At the r2SCAN+D3(BJ) level, C10H34N4Li2O22P4 in P-1 (remark: doubtful) shows a length of lattice vector a of 6.287 Å. According to WC, intermetallic LaNi4In in Cmmm has a density of electronic states g(E) within roughly 0.2 eV on either side of the Fermi level of 0.663 states/eV per atom.